## hafnium oxide in Pca2$_{1}$, orthorhombic, lanthanum dopant on a hafnium site (La$_{Hf}$)
DD-RSH-CAM results
remark: the carriers may be the host's own; a charge may not be stable; this method missed its lab check
maximum stable charge state, q$_{max}$: 1 e

## rhombohedral BaTiO3 in R3m, Cu on Ba's site
HSE06 results
remark: this method missed its lab check
maximum stable charge state, q$_{max}$: 1 e
lowest stable charge state: -1 e

## zinc-blende GaSb in F-43m, Cr on Ga's site
HSE06 results
remark: this method missed its lab check
maximum stable charge state, q$_{max}$: 0.00 e

## MgAl2O4 spinel in Fd-3m, interstitial As
HSE06 results
remark: a lower state may be missing; this method missed its lab check
maximum stable charge state, q$_{max}$: 5 e

## α-beryllium oxide, germanium dopant on a beryllium site (Ge$_{Be}$)
DD-RSH-CAM results
remark: a further charge may be stable
maximum stable charge state, q$_{max}$: 2 e
lowest stable charge state: -4 e

## cuprite cuprous oxide, zinc dopant on a copper site (Zn$_{Cu}$)
r²SCAN with HSE06 band edges results
remark: a further charge may be stable; this method missed its lab check
maximum stable charge state, q$_{max}$: 1 e
lowest stable charge state: 0.00 e

## h-boron nitride in P6$_{3}$/mmc, hexagonal, silver interstitial defect (Ag$_{i}$)
r²SCAN+rVV10 with HSE06 band edges results
remark: a lower state may be missing; a further charge may be stable
maximum stable charge state, q$_{max}$: 1 e
lowest stable charge state: -1 e

## α-quartz germanium dioxide, tungsten dopant on a germanium site (W$_{Ge}$)
r²SCAN with HSE06 band edges results
remark: a further charge may be stable
maximum stable charge state, q$_{max}$: 2 e
lowest stable charge state: 0.00 e